Computed values

Ba<sub>3</sub>AsPO<sub>8</sub> [No. 160], +3% uniaxial strain along [0001] by r2SCAN meta-GGA => directionally averaged hole effective mass (harmonic mean) 2.848 mₑ, E<sub>strain</sub> 4.545 meV/atom, σ (uniaxial, tension positive) 3.282 GPa
TaVO<sub>5</sub> [No. 25], +4.5% shear strain between [010] and [001] by GLLB-SC => directionally averaged hole effective mass (harmonic mean) 3.439 mₑ
Ag<sub>6</sub>SiMoO<sub>8</sub> [No. 146], +2.25% biaxial strain in the (10-10) plane by DFT (PBE) (remark: doubtful) => directionally averaged hole effective mass (harmonic mean) 8.001 mₑ
YTaO<sub>4</sub> [No. 115] by DFT (PBE) => directionally averaged hole effective mass (harmonic mean) 1.389 mₑ
ScGe<sub>2</sub>SbTe<sub>5</sub> [No. 156], +1.5% biaxial strain in the (0001) plane by r2SCAN meta-GGA => directionally averaged hole effective mass (harmonic mean) 0.091 mₑ
TiWO<sub>5</sub> [No. 6], -1% biaxial strain in the (001) plane by DFT (PBEsol) => directionally averaged hole effective mass (harmonic mean) 1.864 mₑ, E<sub>strain</sub> 3.499 meV/atom, mean biaxial stress (tension positive) -4.377 GPa
InI [Cmcm], +1.6% uniaxial strain along [010] by DFT (PBEsol) => directionally averaged hole effective mass (harmonic mean) 0.195 mₑ, E<sub>strain</sub> 0.888 meV/atom, σ (uniaxial, tension positive) 0.509 GPa
NaBiS<sub>2</sub> [No. 166], +1.6% biaxial strain in the (0001) plane, other dimensions held by DFT-LDA (remark: doubtful) => directionally averaged hole effective mass (harmonic mean) 0.743 mₑ